Si(100)-2×1 surface saturated with H–Si–Si–OH dimers, all oriented the same way within a row, surface Si atom (bonded to O and 2 Si, and to O of the adsorbate; 1.5 Å below the adsorbate-free surface's top heavy atom) beside reacted N2O (split into N2 (with no bond to the surface) and O (on Si)), coverage 0.85 per nm²; HSE06 ΔSCF on r2SCAN+rVV10 geometries (remark: other products may be lower); E_B(Si 2p3/2) (adsorbate-free surface E_vac = 0, calibrated to one experimental line): 105.36 eV; Si 2p3/2 binding energy shift relative to the substrate peak: 1.67 eV